Computed values

[r²SCAN] diamond cubic Si, substitutional bismuth impurity, charge +1: distance between Bi and its 4 nearest Si neighbours = 2.63 Å, radial force constant kr between Bi and each of its 4 nearest Si neighbours = 7.2 eV/Å²